{"formula": "Co1 Fe1 O4", "case": "sheet, biaxial in-plane strain ε = +1%", "xc": "PBE+U", "DOS within ~0.2 eV of EF [states/eV per atom]": 0.366, "spin polarization around the Fermi energy [%]": 90.52, "maximum local spin moment [μB]": 3.703}
{"formula": "Mn1 Ni1 P1", "sg": "P-62m", "xc": "GGA-PBE", "net magnetic moment μ [μB per atom]": 0.78}
{"formula": "In1 S1", "sg": "Fm-3m", "xc": "SCAN", "DOS within ~0.2 eV of EF [states/eV per atom]": 0.467, "mean Fermi velocity ⟨vF⟩ [10⁵ m/s]": 7.971, "shear modulus (VRH average) [GPa]": 12.34, "modulus of elasticity (Hill average) [GPa]": 34.87, "single-crystal elastic constant C11 [GPa]": 76.33, "single-crystal elastic constant C12 [GPa]": 62.18}
{"formula": "Al1 C1 Ga1 O1", "sg": "R3m", "case": "at 20 GPa", "xc": "RPBE", "lowest zone-centre optic mode frequency (negative when imaginary) [cm⁻¹]": 142.4}
{"formula": "ZnN4H8Br2", "sg": "C2/m", "case": "+1% biaxial strain in the (001) plane", "xc": "r²SCAN", "E_strain [meV per atom]": 0.186, "average in-plane normal stress (+ tensile, − compressive) [GPa]": 0.482}
{"formula": "N3 Sc2 Y1", "sg": "Cmcm", "case": "uniaxial strain ε = -2.25% along [010]", "xc": "r²SCAN", "average electron effective mass [m_0]": 0.40}
{"formula": "ordered Mg0.5Zn0.5WO4", "sg": "P2", "xc": "GGA-PBEsol", "average electron effective mass [m_0]": 1.63}
{"formula": "Fe3Cu3Sb2", "sg": "P-4m2", "xc": "GGA-PBEsol", "volumetric mass density [g/cm3]": 9.163, "average nearest-neighbor distance [Å]": 2.640, "lattice parameter a [Å]": 3.799, "unit-cell parameter c [Å]": 7.554, "mean bond length between the Fe site and its 12 nearest neighbours [Å]": 2.677}
{"formula": "CdZnSe2", "sg": "P-4m2", "xc": "CHGNet 0.3.0 (machine-learned potential)", "relative energy vs. the R3m polymorph [meV per atom]": -6.37}
{"formula": "rock salt AlP", "sg": "Fm-3m", "xc": "r²SCAN", "mean atomic volume [Å³/atom]": 16.0}
{"formula": "In3 O6 Sc1", "sg": "R3", "xc": "GGA-PBE", "average electron effective mass [m_0]": 0.26}
{"formula": "ordered W0.5Mo0.5Ge0.5Si1.5", "sg": "Pm", "case": "(001) biaxial strain, ε = +2%", "xc": "optB88-vdW", "DOS within ~0.4 eV of EF [states/eV per atom]": 0.150}